Simulation summary

Formula & Space group & Case & Method & Remark & Result \\
\hline
PdSe2I6 & P-1, No. 2 & (001) surface plane & r²SCAN+rVV10 & - & ionization energy 5.69 eV \\
MgGa2SnN4 & I-4 & (001) surface & DFT-r2SCAN & may be polar & surface energy 2.37 J/m2 \\
pyrite copper disulfide & - & - & the RPA on a reaction (on r²SCAN's orbitals, with some energies from r²SCAN) & from its rivals & mean voltage with Li down to 0.05 V by the RPA 1.96 V \\
MgAu2SnS4 & P2, No. 3 & (10-1) surface plane & DFT-r2SCAN & - & surface energy 0.30 J/m2 \\
ScTi2Co3 & P4/mmm, No. 123 & - & DFT-r2SCAN & - & bulk modulus 141 GPa \\
Fe2IrGa & F-43m, No. 216 & - & DFT-r2SCAN & - & formation energy -0.26 eV/atom \\
CoInSn & Pnma, No. 62 & - & DFT-r2SCAN & - & density 8.36 g/cm³; energy above competing phases 84 meV/atom; cohesive energy 3.38 eV/atom; states at Fermi level 0.54 per eV per atom \\
ScTi5N6 & C2/m, No. 12 & - & PBEsol+DMFT at 600 K & - & magnetic ions' share of the states at the poorer edge of the gap by DMFT, taken as 0 if there is no gap or a wide band sets it 0.00 % \\
NiAsO3 & P-31m, No. 162 & - & DFT-HSE06 & - & calculated band gap 3.45 eV \\
beryllium silicate & R-3, No. 148 & - & DFT-r2SCAN & - & electronic permittivity 2.74 \\
MnPt7Ge2 & I4/mmm, No. 139 & - & DFT-r2SCAN & - & formation energy -0.46 eV/atom \\
Th2NbB6C3 & P6/mmm, No. 191 & - & DFT-PBEsol & - & formation energy -0.58 eV/atom \\